We ran rev-vdW-DF2 on the reaction Mo(PhEt)* + O* → Mo(cyclo[C(CHCH3)CHCHCHCHCH])* + OH* on Mo(321) (PhEt: ethylbenzene) (remark: this method missed its lab check) and found that its ΔE‡ from the separately adsorbed reactants is 1.71 eV.
We ran r²SCAN+rVV10//rev-vdW-DF2 on the reaction Me-amd* + HCOOH* → HMe-amd* + HCOO* on Ru(10-15) (HMe-amd: N,N'-dimethylacetamidine, Me-amd: N,N'-dimethylacetamidinate) (remark: the same calculation in rev-vdW-DF2 missed its lab check) and found that its ΔE‡ from the separately adsorbed reactants is 0.83 eV.